DFT results

compound	space group	case	theory	remark	formation energy with Fermi level in mid gap [eV]
K2UO4 (potassium uranate)	I4/mmm	F-on-O substitution, site 4e at 0 0 0.15, in the growth that favours it most	r2SCAN with HSE06 band edges	-	0.11
Ruddlesden–Popper Ti2Sr3O7	I4/mmm	Sr vacancy, site 4e at 0 0 0.18, in the growth that favours it most	r2SCAN with HSE06 band edges	-	1.70
Cd2Na14O9	P-3	Cl-on-O substitution, site 1a at 0 0 0, in the growth that favours it most	r2SCAN with HSE06 band edges	-	-0.26
alpha-triphosphorus pentanitride	C2/c	N self-interstitial, in equilibrium with the phases into which the crystal would decompose	r2SCAN with HSE06 band edges	further charges may be stable	4.34
BiBa2O4	P1	Bi vacancy, site 1a at 0.67 0.66 0.35, in the growth that favours it most	r2SCAN with HSE06 band edges	further charges may be stable	0.75
AlCd2AgS4	I-42m	Cd antisite on the Ag site, in the growth that favours it most	r2SCAN with HSE06 band edges	-	-0.07
AgCuZnSiTe4	I-4	Al on Zn's site, in the growth that favours it most	r2SCAN+rVV10 with HSE06 band edges	further charges may be stable	0.82
La(CN2)Cl	P21/m	Mg on La's site, in equilibrium with the phases into which the crystal would decompose	r2SCAN with HSE06 band edges	further charges may be stable	2.35
spinel ZnY2Se4	-	Zn antisite on the Y site, in the growth that favours it most	r2SCAN+rVV10 with HSE06 band edges	-	1.59
BaTe3 (barium tritelluride)	P-42_1m	As-on-Te substitution, site 2c at 0 0.5 0.12, in the growth that favours it most	r2SCAN+rVV10 with HSE06 band edges	further charges may be stable	0.61
SnNb2O6 (tin niobate)	C2/c	Tb-on-Sn substitution, in the growth that favours it most	r2SCAN with HSE06 band edges	further charges may be stable	0.60
AlInCu2Se4	I-42m	Mg-on-Al substitution, in the growth that favours it most	r2SCAN with HSE06 band edges	-	0.31